Calculated properties

Within r²SCAN, NbBe2C2 in P-3m1 is found to have a bulk modulus of 252 GPa.

Within r²SCAN, Pr<sub>6</sub>Dy<sub>9</sub>H<sub>4</sub>O<sub>15</sub>F<sub>11</sub> in Cm is found to have a bulk modulus of 136 GPa.

Within r2SCAN+rVV10, CsY2Zr2NbN6 in P-3m1 is found to have a bulk modulus of 167 GPa.

Within r²SCAN, KFe<sub>10</sub>GaGe<sub>2</sub>As<sub>2</sub> in Pm is found to have a bulk modulus of 94 GPa.